Computed values

Calculations on an O atom (bonded to 1 In and 3 Zn; 3.52 Å from the defect) at an O vacancy (charge +2; the missing O was bonded to 5 Zn; nearest metals Zn at 2.0 Å, Zn at 2.1 Å, Zn at 2.1 Å, Zn at 2.5 Å and Zn at 2.5 Å) in a-InZnO (In:Zn = 1:2) with HSE06 on r2SCAN geometries (remark: such values missed their lab check; a learned potential made the glass; includes a lasting rearrangement of the glass) yield a ¹⁷O quadrupole coupling constant (C_Q) of 2.51 MHz.
With rev-vdW-DF2, we obtain for solid Y(thd)3(bipy) (molecular crystal, space group P-1, 2 formula units per primitive cell, hypothetical packing copied from the Dy analogue) (remark: this method missed its lab check on differences between like compounds; this functional's sublimation energies depend on the pseudopotentials) an energy of sublimation in the static-lattice approximation of 206.5 kJ/mol, a sublimation enthalpy ΔH_sub at 298 K of 202.3 kJ/mol, an intermolecular cohesive energy (molecules fixed in their crystal conformation) of 224.8 kJ/mol and an energy change upon gas-phase geometry optimization of a molecule extracted from the crystal of -18.2 kJ/mol.
Calculations on an O atom (neighbours Ga at 1.82 Å (which has 4 O), Zn at 1.99 Å (4 O), In at 2.09 Å (5 O); 2.85 Å from the defect) at an O vacancy (charge +2; the missing O was bonded to 2 In and 1 Ga; nearest metals In at 2.2 Å, Ga at 2.9 Å, Zn at 3.2 Å, In at 3.4 Å and Ga at 3.8 Å) in amorphous In-Ga-Zn-O (In:Ga:Zn = 2:1:1) (1 eV broadening, energy scale calibrated to ZnO's measured peak) with r2SCAN with half a core hole (remark: such values missed their lab check; a learned potential made the glass) yield an O K-edge absorption threshold (taken at a cross-section of 0.25 Mb) of 531.13 eV, a center of gravity of the O K-edge absorption from 528 to 548 eV of 538.73 eV, an oxygen K-edge absorption peak energy (1st of 3 peaks) of 535.8 eV, a photon energy of O K-edge absorption peak 2 of 3 of 538.2 eV and an energy of the 3rd of 3 absorption maxima at the oxygen K edge of 541.6 eV.
With PBEsol on r2SCAN+rVV10 geometries, we obtain for a short-circuited ZrB2(0001)/Zn0.67Mg0.33O(0001)/ZrB2(0001) capacitor with a wurtzite film and Zr-terminated electrodes (8 cation planes thick, ordered alloy with zigzag chains of the rarer cation, AlB2-type ZrB2 strained to fit the film, single domain) (remark: not checked against measurements; an interface reacted; sensitive to the k-mesh; carriers spilled into the film in r2SCAN+rVV10, so barriers and fields reflect a pinned band edge, not the interface) an out-of-plane E-field in the film (negative if depolarizing) of 4.0 MV/cm.
Calculations on an O atom (neighbours In at 2.09 Å (which has 3 O), In at 2.20 Å (5 O), In at 2.30 Å (6 O); 3.23 Å from the defect) at an O vacancy (charge 0; the missing O was bonded to 3 In and 1 Ga; nearest metals In at 1.5 Å, In at 2.1 Å, In at 2.4 Å, Ga at 2.8 Å and In at 3.7 Å) in a-InGaZnO4 cooled at a rate of 270 × 10¹² K/s with r2SCAN with half a core hole (remark: such values missed their lab check; a learned potential made the glass) yield an O K-edge NEXAFS onset shift referenced to the same atom without the defect of -0.52 eV and an O K-edge XAS centroid shift vs. the same atom in the defect-free structure of -0.42 eV.
Calculations on zirconium-doped In2O3 (Ia-3) containing 4.8×10²⁰ cm⁻³ of substitutional Zr_In (1.56% of that sublattice) (periodic array of neutral dopants, site beside 6 O, at the undoped r2SCAN lattice, site symmetry 2) with r2SCAN (remark: not checked against measurements; another form is close in energy, and other methods may prefer it) yield a linear lattice strain per unit dopant concentration of 1.56 Å3 and a calculated strain-only band gap change ΔE_g on doping of -0.013 eV.
Calculations on the gas-phase ligand exchange GaH(CH3)2 + BH3 → GaH2(CH3) + BH2CH3 with collision theory for hard spheres 5 Å across (remark: not checked against measurements; no saddle was found, and the real rate may be far lower) yield a log10 rate constant (upper bound, cm3 molecule-1 s-1, 100 °C, high-P limit) of -9.2, a log10 rate constant (upper bound, cm3 molecule-1 s-1, 200 °C, high-P limit) of -9.1, a log10 rate constant (upper bound, cm3 molecule-1 s-1, 300 °C, high-P limit) of -9.1 and a log10 rate constant (upper bound, cm3 molecule-1 s-1, 400 °C, high-P limit) of -9.1.
With ωB97X-D3(BJ), we obtain for the gas-phase transition state leading from Pt(CH3)2(CO)2 and CH3CH2I to the oxidative-addition product Pt(C2H5)(CH3)2I(CO)2 (singlet path) a breaking C–I bond length of 2.60 Å, a Mayer bond order (MBO) of the C–I bond being broken of 0.62, an incipient Pt–C bond distance of 2.65 Å, a Mayer bond order (MBO) of the Pt–C bond being formed of 0.30, an incipient Pt–I bond distance of 2.77 Å and a Mayer bond order (MBO) of the Pt–I bond being formed of 0.40.
Calculations on the reaction GeCl4(g) + H* → GeCl3* + HCl(g) (exchange with a surface group; the two bonds swap partners) at a surface Si atom on Si(111):H (1.15 nm² cell) with r2SCAN+rVV10 yield a change in activation energy on including ZPE, with the adsorbed state as the initial state of -0.10 eV, a zero-point energy correction to the transition-state energy relative to the separated reactants of -0.09 eV, a ZPE correction to the adsorption energy of the unreacted adsorbed state of 0.01 eV and a zero-point energy correction to the reaction energy from the separated reactants to the separated products of -0.05 eV.
With harmonic transition-state theory on rev-vdW-DF2, we obtain for the reaction Si2H6* → 2 SiH3* on Si-terminated PtSi(011) (axes b < a < c) precovered with 3.8 CH2CHCH2 per nm² (1.58 nm² cell) (remark: this method missed its lab check on clean surfaces' barriers; the barrier may be too high, as the path starts above the reactants' lowest state) a log10 k_f(200 °C) in s⁻¹ of -2.1, a log10 k_f(300 °C) in s⁻¹ of 0.2, a log10 k_f(400 °C) in s⁻¹ of 1.8, a log10 k_b (s⁻¹ per site, unit coverages) at 300 °C of -4.8 and a log10 of the probability of reaction per impinging gas molecule at 300 °C, provided the layer does not block it of -11.9.
With LAK with a full core hole on r2SCAN geometries, we obtain for an O atom (neighbours Ga at 1.86 Å (which has 5 O), Ga at 2.05 Å (5 O), In at 2.13 Å (5 O); 1.92 Å from the defect) at an O vacancy (charge +2; the missing O was bonded to 3 Ga; nearest metals Ga at 1.8 Å, Ga at 2.1 Å, Ga at 2.3 Å, In at 2.8 Å and Ga at 3.3 Å) in amorphous In-Ga-Zn-O (In:Ga:Zn = 1:4:1) (1 eV broadening, energy scale calibrated to ZnO's measured peak) (remark: such values missed their lab check; a learned potential made the glass; includes a lasting rearrangement of the glass) an O K-edge absorption threshold (taken at a cross-section of 0.25 Mb) of 531.75 eV, a center of gravity of the O K-edge absorption from 528 to 548 eV of 538.51 eV, an oxygen K-edge absorption peak energy (1st of 3 peaks) of 534.5 eV, a photon energy of O K-edge absorption peak 2 of 3 of 539.2 eV and an energy of the 3rd of 3 absorption maxima at the oxygen K edge of 547.4 eV.
With RPBE on rescaled r2SCAN geometries, we obtain for a freestanding (111) thin film (t = 1.85 nm) of ScAl (Pm-3m) (19 atomic layers, both faces Al-terminated, 300 K, current along [1-21]) (remark: not checked against measurements) a ballistic conductance per unit width for a Fermi level shift of -0.2 eV of 6.34 G₀/nm, a ballistic conductance per unit width for a Fermi level shift of -0.1 eV of 6.23 G₀/nm, a ballistic conductance per unit width for a Fermi level shift of +0.1 eV of 4.63 G₀/nm and a ballistic conductance per unit width for a Fermi level shift of +0.2 eV of 6.52 G₀/nm.
With rev-vdW-DF2//r2SCAN+rVV10, we obtain for the etch step HF(g) → F (on 1 In) + H (on 1 P) (HF splitting its H-F bond, starting over In and P) on uncovered InP (110) crystal face (1.47 nm² cell) (remark: not checked against measurements) an energy of adsorption before reaction (negative = favourable) of -0.58 eV, an energy of reaction (infinitely separated reactants to product) of -0.67 eV and an energy change for the same dissociation from isolated reactants to the lowest-energy product found, in any bonding arrangement of -0.81 eV.
With HSE06, we obtain for lithium in an interstitial position adjacent to an arsenic substitutional on nitrogen in GaN (gallium mononitride) (in its lowest form at each charge) (remark: the pair may not be bound; not checked against measurements) a relaxation volume for q = +2, E_F at the VBM of 22.4 Å3, a relaxation volume at charge +2, Fermi level at the bottom of the conduction band of 34.6 Å3, a change in formation energy per unit tensile biaxial strain in the (001) plane for charge state +2 with the Fermi level at the valence band maximum of -445 meV/%, a strain sensitivity of the defect formation energy under [100] uniaxial tensile stress, signed minimum over orientations (q = +2, Fermi level at VBM) of -175 meV/% and a strain coefficient of the formation energy (tension positive) for uniaxial loading along [100] with free lateral relaxation, most positive over orientations, charge +2, Fermi level at E_V of -140 meV/%.
Calculations on the ligand transfer F* + AlCl3 → Cl* + AlFCl2, which hands Cl to a top Si atom (originally bonded to 3 O and 1 F) on amorphous SiO2 with 4.1 F per nm² (1.45 nm² cell) with r2SCAN+rVV10 (remark: one patch of a glass that a learned potential made; the surface is metastable, as it has a lower form) yield a ZPE(TS) − ZPE(adsorbed state) of -0.01 eV, a zero-point energy correction to the transition-state energy, relative to the separated reactants of 0.01 eV, a ZPE correction to the adsorption energy before reaction of 0.02 eV and a zero-point energy correction to the reaction energy, from separated reactants to separated products of -0.01 eV.
With RPBE//rev-vdW-DF2, we obtain for SiH2Cl2* dissociation to SiH2Cl* + Cl* over Si-precovered, Si-terminated NbSi2(10-12) (13.7 adatoms/nm²) (1.53 nm² cell) (remark: the layer has a lower arrangement that the search missed) an E_TS − E(gas-phase reactant) of 1.05 eV.